Calculated properties

Mo2C on an InAlP2(001) substrate | r²SCAN with HSE06 band edges (remark: this method failed a lab check: a barrier's change between two contacts on one III–V crystal; this method failed a lab check: a barrier's change between two nitrides or other such compounds on Si or Ge) | n-type Schottky barrier 1.10 eV | p-type Schottky barrier 1.13 eV
Fm-3m Pt(111) on P42/mcm AgTaF6(102) | r²SCAN+rVV10 with HSE06 band edges (remark: this method failed a lab check: a barrier's change between two metals on one substrate) | n-type Schottky barrier 3.90 eV | p-type Schottky barrier 1.30 eV
ScPd3(100) (Pm-3m) contact on RuS2(100) (Pa-3) | r²SCAN+rVV10 with HSE06 band edges (remark: this method failed a lab check: a barrier's change between two metals on one substrate) | n-type Schottky barrier 0.17 eV | p-type Schottky barrier 1.58 eV
CuAl on a ZnSe(001) substrate | r²SCAN with HSE06 band edges (remark: this method failed its lab check) | n-type Schottky barrier 0.94 eV | p-type Schottky barrier 1.35 eV
Al(001) contact on Si(001) with interfacial Si replaced by In, 1.69×10¹⁴ atoms/cm² | HSE06 (remark: another sort of site lies lower; a lone dopant may differ; an idealized interface; the same calculation in r2SCAN failed its lab check) | n-type SBH 0.85 eV | p-type SBH 0.30 eV
Pd on AlSb(110) | r²SCAN with HSE06 band edges (remark: this method failed a lab check: a barrier's change between two contacts on one III–V crystal; this method failed a lab check: a barrier's change between two nitrides or other such compounds on Si or Ge) | n-type Schottky barrier 0.95 eV | p-type Schottky barrier 0.62 eV
Sb substituting for Si at the Sc3Si5(11-20)/Si(001) interface, 1.12×10¹⁴ atoms/cm² | HSE06 (remark: an idealized interface; the same calculation in r2SCAN failed its lab check) | n-type SBH 0.11 eV | p-type SBH 1.04 eV
ScCu2Ga on a c-BN(110) substrate | r²SCAN with HSE06 band edges (remark: this method failed its lab check) | n-type Schottky barrier 2.67 eV | p-type Schottky barrier 3.11 eV
Pt2Si(112) (I4/mmm) contact on GdScO3(100) (Pnma) | r²SCAN+rVV10 with HSE06 band edges (remark: this method failed a lab check: a barrier's change between two metals on one substrate; 4f levels left out) | n-type Schottky barrier 2.48 eV | p-type Schottky barrier 3.81 eV
RuO2(101) (P42/mnm) contact on La2O3(0001) (P-3m1) | r²SCAN+rVV10 with HSE06 band edges (remark: this method failed a lab check: a barrier's change between two metals on one substrate) | n-type Schottky barrier 3.02 eV | p-type Schottky barrier 2.26 eV
P63/mmc Hf(0001) on Pm-3m LaAlO3(110) | r²SCAN+rVV10 with HSE06 band edges (remark: this method failed a lab check: a barrier's change between two metals on one substrate) | n-type Schottky barrier 0.32 eV | p-type Schottky barrier 4.55 eV
NiSi on a Si(110) substrate | r²SCAN with HSE06 band edges (remark: this method failed its lab check) | n-type Schottky barrier 0.50 eV | p-type Schottky barrier 0.62 eV [lab value: NiSi on Si: Schottky barrier for electrons 0.66 eV (n-type, doping below 1e17 cm-3), Schottky barrier for holes 0.4 eV (p-type Si, optical barrier)]
Ti3Ga on an AlGaSb2(001) substrate | r²SCAN with HSE06 band edges (remark: this method failed its lab check) | n-type Schottky barrier 0.60 eV | p-type Schottky barrier 0.25 eV
Cu15Si4(100) (I-43d) contact on BaS(100) (Fm-3m) | r²SCAN+rVV10 with HSE06 band edges (remark: this method failed a lab check: a barrier's change between two metals on one substrate) | n-type Schottky barrier 0.67 eV | p-type Schottky barrier 2.39 eV
Ga2O3 deposited on InP | r²SCAN with hybrid band edges (remark: a learned potential made the glass; this method failed its lab check) | CBO (Ga2O3 relative to InP) 0.389 eV | VBO (InP relative to Ga2O3) 2.968 eV
ScB12 on a Ge(110) substrate | r²SCAN with HSE06 band edges (remark: this method failed its lab check) | n-type Schottky barrier 0.54 eV | p-type Schottky barrier 0.11 eV
Al0.5Si0.5O1.27N0.32 deposited on GaN | r²SCAN with hybrid band edges (remark: a learned potential made the glass; this method failed a lab check: barrier for electrons) | CBO (Al0.5Si0.5O1.27N0.32 relative to GaN) 3.084 eV
Au(001) coating on 4H-structured SiC(11−20) | r²SCAN+rVV10 with HSE06 band edges | n-type Schottky barrier 1.66 eV [lab value: Au on SiC (4H): Schottky barrier for electrons 1.81 eV (n-type, Si-face)]
TiNi on a c-BN(001) substrate | r²SCAN with HSE06 band edges (remark: this method failed its lab check) | n-type Schottky barrier 3.46 eV | p-type Schottky barrier 2.32 eV
MoIr on an AlN(000-1) substrate | r²SCAN with HSE06 band edges (remark: this method failed its lab check) | n-type Schottky barrier 2.47 eV | p-type Schottky barrier 3.14 eV
Mg on InAlAs2(110) | r²SCAN with HSE06 band edges (remark: this method failed a lab check: a barrier's change between two contacts on one III–V crystal; this method failed a lab check: a barrier's change between two nitrides or other such compounds on Si or Ge) | n-type Schottky barrier 0.27 eV | p-type Schottky barrier 1.09 eV
K on CdS(10-10) | r²SCAN with HSE06 band edges (remark: this method failed a lab check: a barrier's change between two contacts on one III–V crystal; this method failed a lab check: a barrier's change between two nitrides or other such compounds on Si or Ge) | n-type Schottky barrier -0.43 eV | p-type Schottky barrier 2.60 eV
LaPd5 on a GaSb(100) substrate | r²SCAN with HSE06 band edges (remark: this method failed its lab check) | n-type Schottky barrier 0.41 eV | p-type Schottky barrier 0.13 eV
NiSi2 on a CdS(0001) substrate | r²SCAN with HSE06 band edges (remark: this method failed a lab check: a barrier's change between two contacts on one III–V crystal; this method failed a lab check: a barrier's change between two nitrides or other such compounds on Si or Ge) | n-type Schottky barrier 0.29 eV | p-type Schottky barrier 1.87 eV
Mo3B2(110) (P4/mbm) contact on RbTbSe2(10-14) (R-3m) | r²SCAN+rVV10 with HSE06 band edges (remark: this method failed a lab check: a barrier's change between two metals on one substrate; 4f levels left out) | n-type Schottky barrier 0.52 eV | p-type Schottky barrier 2.02 eV
Hf2Ga3 on a 4H-SiC(000-1) substrate | r²SCAN with HSE06 band edges (remark: this method failed its lab check) | n-type Schottky barrier 2.20 eV | p-type Schottky barrier 0.94 eV
Gd5Si3 on a 4H-SiC(000-1) substrate | r²SCAN with HSE06 band edges (remark: this method failed its lab check; 4f levels left out) | n-type Schottky barrier 2.40 eV | p-type Schottky barrier 0.74 eV
NdGa2(10-11) (P6/mmm) contact on Sr2PdO3(001) (Immm) | r²SCAN+rVV10 with HSE06 band edges (remark: this method failed a lab check: a barrier's change between two metals on one substrate; 4f levels left out) | n-type Schottky barrier 0.44 eV | p-type Schottky barrier 1.59 eV
Imm2 Cu2GeTe3(010) on F-43m InAs(110) | r²SCAN+rVV10 with HSE06 band edges (remark: this method failed a lab check: a barrier's change between two metals on one substrate) | n-type Schottky barrier 0.09 eV | p-type Schottky barrier 0.20 eV
YRh2(110) (Fd-3m) contact on Na2PtO2(011) (Immm) | r²SCAN+rVV10 with HSE06 band edges (remark: this method failed a lab check: a barrier's change between two metals on one substrate) | n-type Schottky barrier 1.36 eV | p-type Schottky barrier 1.82 eV
P63/mmc ZrNi3(10-11) on I4/mmm Sr2TiO4(110) | r²SCAN+rVV10 with HSE06 band edges (remark: this method failed a lab check: a barrier's change between two metals on one substrate) | n-type Schottky barrier 0.01 eV | p-type Schottky barrier 3.53 eV
Zr3Ir on InAlP2(110) | r²SCAN with HSE06 band edges (remark: this method failed its lab check) | n-type Schottky barrier 0.87 eV | p-type Schottky barrier 1.37 eV